Computed values

| Crystal | Space group | Case | Theory | Result |
|---|---|---|---|---|
| Nb$_{6}$Mo$_{4}$CoRu | I4/mmm, No. 139 | - | r²SCAN | average DOS within approximately ±0.4 eV of the Fermi level 0.673 states/eV per atom; spin polarization near the Fermi level 10.07 %; frequency of the highest optical mode at Γ in the computed cell 256.5 cm⁻¹; maximum local spin moment 1.663 μB; ΔE$_{mix}$ vs. P4/mmm Nb$_{3}$Mo$_{2}$Co and P4/mmm Nb$_{3}$Mo$_{2}$Ru -21.88 meV per atom |
| KLaPo$_{2}$ | P6$_{3}$/mmc, No. 194 | - | vdW-DF-C09 | C33 40.56 GPa; C44 17.16 GPa; ν$_{H}$ 0.264; v$_{L}$ (polycrystal) 2.729 km/s; polycrystalline transverse sound velocity 1.546 km/s; Debye temperature from elastic wave velocities 149.8 K |
| HfTiRuN3 | I4mm | on the lattice of HfTiNbN3 | PBEsol | average DOS within approximately ±0.2 eV of the Fermi level 0.406 states/eV per atom; orientationally averaged unscreened plasma frequency 5.005 eV; bare in-plane plasma frequency ω$_{p}$,ab 5.924 eV; bare c-axis plasma frequency ω$_{p}$,c 2.224 eV; ρ$_{0λ}$ averaged over transport directions 11.82 10⁻¹⁶ Ω m²; basal-plane ρλ 8.479 10⁻¹⁶ Ω m² |
| MnFe$_{2}$Si$_{3}$ | Cmmm, No. 65 | same cell size and shape as MnFe$_{2}$Ge$_{3}$ | r²SCAN | lowest ω$_{opt}$(Γ) (< 0 if imaginary) 167.2 cm⁻¹ |